1. 4H-silicon carbide, defect pair of Ga substituting for Si and Cl substituting for C, 4H polytype, charge +1, spin 1/2, on the hexagonal site of C and the hexagonal site of Si, about Cs symmetry, nucleus: Cl with 3 Si at 2.22 to 2.47 Å and 1 Ga at 2.36 Å, part of the defect, 2.47 Å from the atom with the most spin: HSE06 (remark: the isotropic part lacks core polarization; in a test radical the isotropic part was over 25% off the all-electron value) Fermi contact term for ³⁵Cl 65.1 MHz, ³⁵Cl dipolar hyperfine constant T (A∥ = a_iso + 2T) 1.82 MHz